Simulation summary

At the r2SCANh level, orthorhombic Au5 Li3 Na8 O8 (No. 38) shows a calculated bandgap energy of 2.93 eV.
According to HSE, monoclinic Cs1 Se3 Te1 (No. 14) has a calculated bandgap energy of 1.31 eV.
At the r²SCAN level, tetragonal Ca1 La1 Si4 (No. 119) shows a calculated bandgap energy of 0.00 eV.
At the r²SCAN level, Hf2MoHg (Fm-3m) (no spin) shows a calculated bandgap energy of 0.00 eV.
At the r2SCAN+D4 level, trigonal Bi2 Ge2 Po1 Te4 (No. 156) shows a calculated bandgap energy of 0.44 eV.
According to HSE, cubic P1 S3 Sc3 (No. 221) has a calculated bandgap energy of 0.48 eV.
According to HSE, monoclinic Hg3 Na2 O4 (No. 12) has a calculated bandgap energy of 2.75 eV.
According to r²SCAN, Hf4GeSb7 (Pm) has a calculated bandgap energy of 0.00 eV.
At the GGA-PBE level, hexagonal nickel monophosphide (No. 194) shows a calculated bandgap energy of 0.00 eV.
At the GGA-PBE level, monoclinic Ag2 Hf1 Mg1 O4 (No. 12) shows a calculated bandgap energy of 1.85 eV.
At the HSE level, trigonal scandium fluoride (No. 164) shows a calculated bandgap energy of 8.16 eV.
At the DD-RSH-CAM with spin-orbit coupling level, orthorhombic Cl3 K2 Tl1 (No. 65) shows a calculated bandgap energy of 5.78 eV.